First-principles data

[transition-state theory on r²SCAN+rVV10] ScF₃(100) surface at its five-coordinated site, ligand transfer F* + SiBr4 → Br* + SiFBr3, which hands Br to a top Sc atom (originally bonded to 5 F), cell area 1.62 nm² (remark: this method missed its lab check on barriers): log10 of the rate of crossing the barrier in s⁻¹ (from the gas at 1 Torr, per free site, 250 °C) = 4.0, log10 of the rate of crossing the barrier in s⁻¹ (from the gas at 1 Torr, per free site, 350 °C) = 3.4, log10 of the rate constant of crossing the barrier in s⁻¹ (from the adsorbed state, 150 °C) = 9.3, log10 of the rate constant of crossing the barrier in s⁻¹ (from the adsorbed state, 250 °C) = 9.8, log10 of the rate constant of crossing the barrier in s⁻¹ (from the adsorbed state, 350 °C) = 10.1
[r²SCAN+rVV10] amorphous Si₃N₄ slab bearing 4.3 NH₂ and 4.3 NH per square nanometer of surface, etch step (*N)3SiF + HF(g) + HF(g) → (*N)2SiF2 + *NH + HF(g) (HF breaking the Si-N back bond, with a second HF as the proton's relay), fourfold-coordinated Si, initially 1.61 Å from F and 1.74/1.74/1.75 Å from its N neighbors, 1.74 Å bond dissociates, 1.16 nm² simulation cell (remark: this method missed its lab check on barriers; a barrierless path may exist; a higher saddle may lie on the way; a lower path may exist; a proton is already shared or passed in the adsorbed state; its edge-sharing tetrahedra may be unusually reactive; one patch of a glass that a learned potential made; one site of one small amorphous model; the surface is metastable, as it has a lower form): activation barrier (from the adsorbed state) = 2.20 eV
[HSE06 ΔSCF] HfO₂/SiO₂/strained-Si₀.₇₅Ge₀.₂₅(001) stack (Si in-plane lattice parameter), O atom (bonded to 2 Si at 1.62 to 1.63 Å with an angle of 149°; 2.7 Å from the defect's centre; at the Si0.75Ge0.25/SiO2 interface at the channel's lower face) at a Si dangling bond (backed by two Ge and one O) with added CH3 (charge 0; 1.1 Å into the amorphous SiO2 from the Si0.75Ge0.25/SiO2 interface at the channel's lower face) in a stack (remark: atoms' shifts narrowly missed their lab check; one small model of the interface; the alloy is an ordered stand-in): core-level O 1s binding-energy shift (relative to the mean line inside the amorphous SiO2 on the channel's upper face without the defect) = -1.30 eV
[r²SCAN molecular dynamics] initially bare cubic TaN(100), then modified (added Cl: 7.8 per nm²), recoil ejection of Cl from the surface, one trajectory with 4.227 eV imparted along the outward normal to the topmost atom, Cl, held to the surface by 1 Cl-Ta bond, 0.77 nm² surface cell at 0 K: force pulling the Cl back (at 13.02 fs) = 2.59 eV/Å, force pulling the Cl back (at 24.98 fs) = 2.02 eV/Å, force pulling the Cl back (at 41.73 fs) = 1.24 eV/Å, force pulling the Cl back (at 64.18 fs) = 0.53 eV/Å, force pulling the Cl back (at 89.45 fs) = 0.19 eV/Å
[RPBE] Fe6 cluster on Ta(110), lowest-energy structure found, unreacted with the surface (remark: the same calculation in r2SCAN+rVV10 missed its lab check): binding energy per atom against isolated adatoms (positive if bound) = 0.15 eV, energy to detach one atom as an isolated adatom = 0.22 eV, energy per atom relative to the bulk metal = 0.14 eV, binding energy per atom against free atoms (positive if bound) = 4.13 eV, energy to split into adsorbed clusters of 4 and 2 atoms = 0.31 eV, energy to split into adsorbed clusters of 3 and 3 atoms = 0.32 eV
[HSE06 on r²SCAN geometries] amorphous InGaZnO_x (In/Ga/Zn molar ratio 1/4/1), O atom (bonded to 3 Ga and 1 Zn; 2.89 Å from the defect) at an O vacancy holding one H (charge +1; as H on metal; the missing O was bonded to 1 In, 2 Ga and 1 Zn; nearest metals Ga at 1.8 Å, In at 2.3 Å, Ga at 2.8 Å, Zn at 2.9 Å and Zn at 3.2 Å) (remark: such values missed their lab check; a learned potential made the glass): quadrupole coupling C_Q of ¹⁷O = -3.71 MHz
[DFT-LDA] vacancy-compensated Sr-doped Pca2₁ Hf₀.₅Zr₀.₅O₂, Sr on 3.12% of cation sites and vacancies on 1.56% of O sites, epitaxially strained to the (111) plane of the polar phase at +1% biaxial strain, in its own lowest-energy orientation, single Zr₁₆Hf₁₅SrO₆₃ SQS (remark: not checked against measurements): shortest edge of the pseudocubic cell = 5.025 Å, middle edge of the pseudocubic cell = 5.053 Å, longest edge of the pseudocubic cell = 5.226 Å
[HSE06 on r²SCAN geometries] amorphous Ga-Zn oxide (Ga:Zn = 1:1), O atom (bonded to 1 Ga and 3 Zn; 2.83 Å from the defect) at an O vacancy holding two H (charge +2; as one H on metal and a hydroxyl; the missing O was bonded to 2 Ga and 1 Zn; nearest metals Ga at 1.5 Å, Zn at 2.4 Å, Ga at 2.5 Å, Zn at 3.1 Å and Zn at 3.3 Å) (remark: such values missed their lab check; a learned potential made the glass; the sign means little, as η is near 1): quadrupole coupling C_Q of ¹⁷O = -2.27 MHz
[r²SCAN+rVV10] hydroxylated wurtzite ZnO(0001), with 5.6 bridging OH per nm², C atom (in C5H14NOSn; bonded to H, 2 C and Sn) of the adsorbed product of the step O-Sn(iPr)(NMe2)2* + H2O → O-Sn(iPr)(NMe2)(OH)* + HNMe2 (earlier: Sn(iPr)(NMe2)3 binds at O-H and loses NMe2 as HNMe2), coverage 0.92 per nm² (remark: the slab has an unscreened polarization field; the product may have lower forms): bond length C-H = 1.09 Å, shortest bond length C-C = 1.52 Å, longest bond length C-C = 1.53 Å, bond length C-Sn = 2.16 Å, height above the adsorbate-free surface's top heavy atom = 3.4 Å
[HSE] baddeleyite-type hafnia, lutetium–silicon complex (Lu_Hf–Si_Hf), charge 0, spin 1/2, about C1 symmetry, nucleus: O with 3 Hf at 2.11 to 2.16 Å and 1 O at 2.12 Å, with the most spin (remark: a lower, rearranged state exists): isotropic ¹⁷O hyperfine coupling a = -76.3 MHz, axial ¹⁷O hyperfine coupling b (A∥ = a + 2b) = -79.9 MHz, quadrupole coupling eQVzz/h of ¹⁷O = -6.78 MHz, field-gradient asymmetry η = 0.20, net spin on the atom (in its Voronoi cell) = 0.485 electrons, net s spin on the atom (in its PAW sphere) = 0.013 electrons
[harmonic transition-state theory on r²SCAN+rVV10//rev-vdW-DF2] Al(acac)Cl₂* → AlCl₂* + acac* (acac = acetylacetonate) over the Al termination of NiAl(100), acac: acetylacetonate (remark: the same calculation in rev-vdW-DF2 missed its lab check on barriers; DFT didn't follow the whole path): log10 of the backward rate constant in s⁻¹ (300 °C, per site at unit coverages) = 10.2, log10 of the reaction probability per collision from the gas (300 °C) = 0.0
[r²SCAN+rVV10] rutile cell of 8 TiO₂ formula units with 2 Ti replaced with In and 2 H inserted interstitially, minimum-energy configuration among those sampled, fully optimized, Pm symmetry, axes as in undistorted rutile, ordered a ≤ b (remark: this method missed its lab check; another form of the cell is lower in this method; the cell is polar, so this may be a frozen ferroelectric's response; undoped rutile TiO2 comes out much too soft): soft-mode frequency along a = 115 cm-1, soft-mode frequency along b = 115 cm-1, soft-mode frequency along c = 111 cm-1, soft-mode share of the ionic permittivity along a = 0.23, soft-mode share of the ionic permittivity along b = 0.30, soft-mode share of the ionic permittivity along c = 0.23
[r²SCAN+rVV10] isolated Ta atom on suspended defect-free single-layer 2H-WSe₂, strained 6% biaxially in tension (remark: not checked against measurements): barrier to pass through the sheet from its deepest site = 4.84 eV
[one-shot HSE06 on r²SCAN+rVV10 orbitals and geometries] a free-standing (101) film of 6 cation layers cut from anatase (I41/amd) TiO2, 2×1 cell, bare, doped with 2 N for O and 1 O vacancy per 39 Å² cell, dopants in the outermost cation layer (remark: not checked against measurements; one-shot gaps come out too wide in this compound; the k-mesh can miss a band edge): electron affinity (face near the dopants) = 3.41 eV, electron affinity (far face) = 4.24 eV, calculated band gap (counting any surface states) = 3.4 eV
[rev-vdW-DF2 with HSE06 band edges] rhombohedral bismuth(III) telluride, substitutional antimony on the tellurium site (Sb_Te), 6c lattice site, coordination shell of 3 bismuth and 2 tellurium atoms, mean distance 3.36 Å, atoms exchanged with pure elemental reservoirs (remark: not checked against measurements): formation energy with Fermi level in mid gap = 0.65 eV, most stable charge with Fermi level in mid gap = -1 e
[r²SCAN+rVV10] otherwise H-covered Si(001)-2×1, band of the rock of SiH3 bonded to Ge (2 modes per cell) at the reacting site after the step SiH4(g) → SiH3* + H* (at the two atoms of one dimer (bare Si and bare Ge)), 2.4 nm² cell (remark: not checked against measurements; the product may have lower forms): infrared intensity (per cell, field normal to the surface) = 1.1 km/mol
[LC-ωPBE-D3(BJ)/SMD//B3LYP-D4 with no outer waters] displacement of 2 H₂O from [Ca(H₂O)₉]²⁺(aq) by SO₄²⁻(aq) to form [Ca(SO₄)(H₂O)₇](aq), ligand, in any protonation state: sulfate (remark: the same calculation in ωB97M-V/SMD missed its lab check; the method's mean absolute error on like measurements is 10.4 log units): log10 of the binding constant at 25 °C = 10.4
[r²SCAN] a-In-Ga-O (cation ratio In:Ga = 3:1), O atom (bonded to 4 In; 3.26 Å from the defect) at an O vacancy holding two H (charge +2; as one H on metal and a hydroxyl; the missing O was bonded to 4 In; nearest metals In at 2.2 Å, In at 2.2 Å, In at 2.2 Å, In at 2.7 Å and In at 3.8 Å) (remark: not checked against measurements; a learned potential made the glass; without the cell's charged background, about 0.2 eV higher per unit of positive charge; with the core hole its sign may differ): initial-state O 1s binding-energy shift (relative to its element's mean in the defect-free film) = 0.69 eV, initial-state O 1s binding-energy shift (relative to the same atom without the defect) = 0.23 eV
[HSE] MgO (magnesia), nitrogen–vacancy complex (N_O–V_Mg), charge -1, spin 1, about C2v symmetry, nucleus: O with 6 Mg at 2.09 to 2.11 Å, 3.01 Å from the atom with the most spin, mean of 2 alike: principal ¹⁷O hyperfine value (smallest in size) = 1.07 MHz, principal ¹⁷O hyperfine value (middle in size) = 1.48 MHz, principal ¹⁷O hyperfine value (largest in size) = 1.50 MHz, core-polarization part of the isotropic ¹⁷O hyperfine coupling = -0.16 MHz
[DFT-LDA] B1-phase AlN with Sr occupying 4.17% and Si occupying 4.17% of cation sites, zero stress, one Al₄₄Sr₂Si₂N₄₈ special quasirandom structure (SQS) (remark: not checked against measurements): lattice constant a = 4.068 Å
[GGA-PBEsol] vacancy-compensated Y-doped Pca2₁ Hf₀.₅Zr₀.₅O₂, Y on 12.5% of cation sites and vacancies on 3.12% of O sites, (111) epitaxial film, +2% biaxial strain, alloy modeled by one Hf₁₄Zr₁₄Y₄O₆₂ SQS, polarization reversal of 32 formula units along the lowest path found without constraints (remark: not checked against measurements; the polar phase is strongly distorted): switching barrier = 43.3 meV per formula unit
[r²SCAN with a full core hole] amorphous InGaZnO_x (In/Ga/Zn molar ratio 3/2/1), O atom (neighbours Ga at 1.89 Å (which has 4 O), In at 2.06 Å (5 O), In at 2.16 Å (6 O)), quenched structure 8, no defects, broadening of 1 eV, energy axis shifted so the ZnO peak matches experiment (remark: not checked against measurements; a learned potential made the glass): peak cross-section of the O K-edge absorption (1st of 3 peaks) = 0.89 Mb, peak cross-section of the O K-edge absorption (2nd of 3 peaks) = 0.93 Mb, peak cross-section of the O K-edge absorption (3rd of 3 peaks) = 0.80 Mb
[rev-vdW-DF2] bare aluminum (111) substrate, band of the skeletal bend at CH bonded to two C (mixed with the skeletal bend at CH bonded to Al and two C; the lower in wavenumber of 2 such; one mode per cell) at the reacting site after the step RuCp2 → Ru(C5H5)* + C5H5*, simulation cell of 1.1 nm² (remark: such values missed their lab check in r2SCAN+rVV10; the product may have lower forms): harmonic wavenumber = 573 cm-1
[r²SCAN+rVV10] amorphous phase of InGaZnO₄, reaction Zn-O + NH3 → Zn-NH2 + H-O of one molecule with one Zn-O bond, at one 1.97 Å bond picked as typical, with the attacked Zn bonded to 5 O, and the leaving O to 1 Ga, 1 Zn and 1 In at angles of 99° and 126° to the bond, with the molecule beside it, before it reacts (remark: a learned potential made the glass; other bonds change too): distance from the attacked Zn to the leaving O = 1.94 Å, distance from the attacked Zn to the molecule's N = 3.00 Å, distance from the molecule's N to the transferred H = 1.03 Å, distance from the leaving O to the transferred H = 2.81 Å
[PBE0-D3(BJ)/SMD//B3LYP-D4] the aqueous oxidation of the Zn-Se bond of Zn(OH)(H2O)2-SeH (a cluster model of ZnSe) by Br2, 3 further explicit waters, etchant at 1 mol/L, multistep oxidation (remark: this method missed its lab check; the change with temperature is unreliable; the metal has fewer neighbors than in many solids, so may react far more easily than its film; the metal may hold too few waters; ωB97M-V's barriers on metals are below measured ones): log10 of the Eyring rate per bond in s⁻¹ (80 °C, 1 mol/L of etchant) = 9.8
[r²SCAN] amorphous Ga2O3, O atom (bonded to 3 Ga at 1.84 to 1.88 Å), defect-free, quenched sample 7 (remark: such values missed their lab check; a learned potential made the glass): quadrupole coupling C_Q of ¹⁷O = 5.71 MHz, field-gradient asymmetry η = 0.15
[DD-PBE0 on HSE06 geometries] GaN (gallium(III) nitride), scandium–nitrogen complex (Sc_Ga–Nᵢ), charge +2, spin 1/2, about Cs symmetry, nucleus: Ga with 4 N at 1.89 to 2.04 Å, 2.04 Å from the atom with the most spin, mean of 2 alike (remark: the isotropic part lacks core polarization): isotropic ⁶⁹Ga hyperfine coupling a = 31.2 MHz, axial ⁶⁹Ga hyperfine coupling b (A∥ = a + 2b) = 21.3 MHz
[harmonic transition-state theory on r²SCAN+rVV10//rev-vdW-DF2] surface dissociation step Al(CH₃)₂ClF* + * → Al(CH₃)₂F* + Cl* on Al/Ru-terminated RuAl(110) (remark: the same calculation in rev-vdW-DF2 missed its lab check on barriers; the slab's lower magnetic state isn't used): log10 of the backward rate constant in s⁻¹ (300 °C, per site at unit coverages) = 8.1
[HISS] interstitial O atom in the vicinity of the a-Al₂O₃/a-In₃GaZn₂O₈ interface, z = 1.3 Å into a-Al₂O₃ (z = 0 at interface 1), nearest bonded atoms 2 O at q = +2 and 3 Al at q = -2 (remark: one site in one model; the glass itself may hold the carrier; includes a wider rearrangement of the stack; not converged with the cell's size; its depth differs with its charge; the same calculation in HSE06 missed its lab check): transition level above valence band of amorphous In3GaZn2O8 (+2/+1) = 0.27 eV
[RPBE//rev-vdW-DF2] reaction O₂* → 2 O* on Ru(10-15) precovered with 2.4 Me-amd per nm², 1.69 nm² cell, Me-amd: N,N'-dimethylacetamidinate (remark: the clean surface's cell may differ in width): energy of the transition state less that on the clean surface, both relative to the gas = 1.45 eV
[r²SCAN molecular dynamics] initially bare W(110), after adding 14.2 O per nm², one impact of a neutral 15 eV Ar atom, incident along the normal, aimed at a point 0.1 Å from the middle of the widest gap between the top atoms, on a line that passes 1.47 Å from O 1.2 Å above the top and 1.59 Å from O 1.2 Å above the top, slab at 0 K, at the moment of the greatest force on the projectile (remark: one trajectory, not a mean): force on the projectile = 14.3 eV/Å, distance from the projectile to the nearest O atom = 2.05 Å, depth of the projectile (below the host's highest atom, negative above it) = -1.64 Å, kinetic energy of the projectile = 0.43 eV
[r²SCAN] HfB₂ (hafnium diboride) (space group P6/mmm, no. 191), oxygen interstitial (Oᵢ), in equilibrium with O₂ at 1 bar, compound phases excluded (remark: not checked against measurements): log10 of the solubility in O atoms per host atom (100 °C) = -30.8, log10 of the solubility in O atoms per host atom (400 °C) = -19.3, log10 of the solubility in O atoms per host atom (800 °C) = -14.0